DFT results

Formula; Case; Theory; Remark; 2D density of Y(film)···Zr(electrode) close contacts [per nm²]; Minimum distance between Y in the film and Zr in the electrode [Å]; Mean contact distance d(Y_film–Zr_electrode) [Å]
short-circuited ZrB2(0001)/Al0.75Y0.25N(0001)/ZrB2(0001) capacitor with a wurtzite film and B-terminated electrodes; 8 cation planes thick, ordered alloy with zigzag chains of the rarer cation, AlB2-type ZrB2 strained to fit the film, abrupt single-domain model, at the interface that the polarization points away from; r2SCAN+rVV10; "not checked against measurements; the electrode is strained by up to 5.6%"; 2.7; 3.66; 3.66